EuMgZnAl (F4̄3m, No. 216), external pressure of 1.5 GPa
functional: r²SCAN
net magnetic moment: 1.74 μB/atom

AgAlSiTeSe₃ (P1, No. 1)
functional: GGA-PBEsol
shear modulus (Hill average): 19.78 GPa
Young's modulus (Hill average): 50.31 GPa
highest zone-centre vibration of the computed cell: 401.4 cm⁻¹
energy of mixing from AgAlSiTe4 and AgAlSiSe4 in the I-4 structure: 9.129 meV/atom
Poisson's ratio (Hill average): 0.272
longitudinal speed of sound in a polycrystal: 3.569 km/s

LaAlPAs (R3m, No. 160), at the lattice parameters of TlAlPAs
functional: MS1
calculated smallest direct gap: 1.666 eV

Mn₂OSe (I4̄2d, No. 122)
functional: HSE
remark: not the ground state
mean electron effective mass: 0.15 m_e

CsKBr2 (R-3m)
functional: PET-MAD-S 1.6 (machine-learned potential)
shear modulus (Hill average): 7.17 GPa
Young's modulus (Hill average): 18.05 GPa
elastic constant C11: 20.49 GPa
elastic constant C12: 5.88 GPa
elastic constant C13: 9.92 GPa
elastic constant C33: 20.67 GPa

Ta₂Nb₃VN₆ (P6̄m2, No. 187)
functional: PET-OMat-S (machine-learned potential)
formation energy: -1.07 eV/atom

GaAl₃P₃Sb (Cm, No. 8), [010] axis strained uniaxially by -3%
functional: HSE
remark: without LO-TO splitting
highest zone-center phonon frequency: 434 cm-1

VInAsF₆ (P3, No. 143), at the lattice parameters of VInSbF₆
functional: r²SCAN
largest spin moment on one atom: 2.343 μB

InGa₄As₄Sb (R3m, No. 160)
functional: PET-OMAD-S (machine-learned potential)
formation energy: -0.21 eV/atom

InAl₂P₃ (Imm2, No. 44), external pressure of 4 GPa
functional: DD-RSH-CAM
calculated smallest direct gap: 2.322 eV

Mg₃HgTe₄ (P4̄3m, No. 215)
functional: PET-OMAD-S (machine-learned potential)
energy of mixing from HgTe and MgTe in the F-43m structure: 10.47 meV/atom

CsCaAs (P4/nmm, No. 129)
functional: PET-OMAD-S (machine-learned potential)
lowest optical phonon at the zone centre (negative if imaginary): 43.95 cm⁻¹